Calculated properties

We ran r2SCAN+rVV10 on the reaction H2Se(g) → SeH* + H* (dissociative adsorption) at the two atoms of one dimer (bare Si and bare Si) on Cl-terminated Si(001)-(2×1) except at the reaction site (2.36 nm² simulation cell) and found that its product-state bond length of the newly formed Se–Si bond is 2.28 Å and its product-state bond length of the newly formed H–Si bond is 1.49 Å.